Simulation summary

compound  system  method  remark  result
amorphous SiO₂ surface with an OH density of 4.1 nm⁻²  reaction O-[C4H12NSi]* + Hf(MeCp)2Me(OMe) → O-Hf(MeCp)2(OMe)* + [C4H12NSi]Me (Hf(MeCp)2Me(OMe) = methoxo(methyl)bis(methylcyclopentadienyl)hafnium) at a full inhibitor layer of bis(dimethylamino)dimethylsilane (bound by SiMe2(NMe2)2 + H* → SiC4H12N* + C2H7N; 2.1 per nm²), 1.45 nm² cell  rev-vdW-DF2//r2SCAN+rVV10  not checked against measurements; a higher saddle may lie on the way; an unconfirmed saddle; one patch of a glass that a learned potential made; the slab has a lower form  E_TS relative to the separated reactants 1.98 eV; E_a from the adsorbed state 2.86 eV
clean (0001) facet of Ru  reaction Ru(tmm)(CO)3 → C7H5O3Ru* + H* (by C-H scission; Ru(tmm)(CO)3 = tricarbonyl(trimethylenemethane)ruthenium) at a full inhibitor layer of 1,3-dimethylimidazol-2-ylidene (bound by IMe → C5H7N2* + ½ H2; 3.8 per nm²), 1.57 nm² cell  r2SCAN+rVV10  not checked against measurements; from a constrained structure, not a true saddle  E_TS relative to the separated reactants 3.58 eV; E_a from the adsorbed state 4.12 eV; inhibitor-induced shift in transition-state energy (inhibited minus uninhibited surface, each at its best site) 7.21 eV
a-Si₃N₄ with 4.3 NH₂/nm² and 4.3 NH/nm²  reaction [C2H3O2]* + Ru(EtCp)(dmpd) → dmpd* + [C2H3O2]Ru(EtCp) (Ru(EtCp)(dmpd) = (2,4-dimethylpentadienyl)(ethylcyclopentadienyl)ruthenium) at a full inhibitor layer of acetic acid (bound by AcOH + NH2* → C2H3O2* + NH3; 4.3 per nm²), less one molecule per cell,, 1.16 nm² cell  r2SCAN+rVV10  not checked against measurements; from a constrained structure, not a true saddle; its edge-sharing tetrahedra may be unusually reactive; one patch of a glass that a learned potential made; the slab has a lower form  E_TS relative to the separated reactants 4.01 eV; E_a from the adsorbed state 5.02 eV
amorphous Al₂O₃ surface with an OH density of 7.2 nm⁻²  reaction O-H* + MoO2Cl2 → O-MoO2Cl* + HCl at a full inhibitor layer of acetylacetone (enol) (bound by Hacac + OH* → C5H7O2* + H2O; 3.6 per nm²), 1.11 nm² cell  HSE06-D3(BJ)//r2SCAN+rVV10  not checked against measurements; one patch of a glass that a learned potential made; the slab has a lower form  E_TS relative to the separated reactants 0.80 eV; E_a from the adsorbed state 1.26 eV; energy change of reaction from isolated reactants to adsorbed products 0.54 eV; overall reaction energy, separated reactants to separated products 0.77 eV
clean (110) facet of W  reaction HfCp(NMe2)3 → C11H22HfN3* + H* (by C-H scission; HfCp(NMe2)3 = (cyclopentadienyl)tris(dimethylamido)hafnium) at a full inhibitor layer of ethanethiol (bound by EtSH → C2H5S* + ½ H2; 6.1 per nm²), 1.48 nm² cell  r2SCAN+rVV10  not checked against measurements; an unconfirmed saddle  E_TS relative to the separated reactants 2.22 eV; E_a from the adsorbed state 2.73 eV; inhibitor-induced shift in transition-state energy (inhibited minus uninhibited surface, each at its best site) 5.44 eV
bare TiN(100)  reaction Ru(EtCp)2 → C14H17Ru* + H* (by C-H scission, on the surface's metal atoms; Ru(EtCp)2 = bis(ethylcyclopentadienyl)ruthenium) at a full inhibitor layer of bis(dimethylamino)dimethylsilane (bound by SiMe2(NMe2)2 → SiC4H12N* + C2H6N*; 1.1 per nm²), less one molecule per cell,, 1.78 nm² cell  optB88-vdW//r2SCAN+rVV10  not checked against measurements; from a constrained structure, not a true saddle  E_TS relative to the separated reactants 0.15 eV; E_a from the adsorbed state 1.36 eV; inhibitor-induced shift in transition-state energy (inhibited minus uninhibited surface, each at its best site) -0.06 eV
amorphous SiBCN containing 8 atomic percent hydrogen (modeled as Si₂₈B₂₄N₅₄C₈H₁₀)  reaction Si-C + NH3 → Si-NH2 + H-C of one molecule with one Si-C bond, at one 1.88 Å bond picked as typical, with the attacked Si bonded to 3 N and 1 C, and the leaving C to 1 B and 3 Si at angles of 77°, 99° and 115° to the bond  rev-vdW-DF2 on r2SCAN+rVV10 geometries  barely checked against measurements; the glass is a bond-switching model; other bonds change too; this glass's gap and easiest reactions may be those of defects; probably about 0.2 eV too low, to judge by coupled cluster on molecules; the highest of 2 saddles; the H passes by way of another atom; a higher saddle may lie on the way; the search may have missed a lower form; counted from a lower form of the glass  transition state energy E_TS (referenced to the free gas and pristine glass) 2.86 eV
amorphous HfO2 with 6.7 OH per nm²  reaction O-H* + MoCl5 → O-MoCl4* + HCl at a full inhibitor layer of (dimethylamino)trimethylsilane (bound by SiMe3(NMe2) + H* → SiC3H9* + C2H7N; 2.5 per nm²), 1.19 nm² cell  optB88-vdW//r2SCAN+rVV10  not checked against measurements; from a constrained structure, not a true saddle; one patch of a glass that a learned potential made  E_TS relative to the separated reactants -0.20 eV; E_a from the adsorbed state 0.72 eV; inhibitor-induced shift in transition-state energy (inhibited minus uninhibited surface, each at its best site) 1.68 eV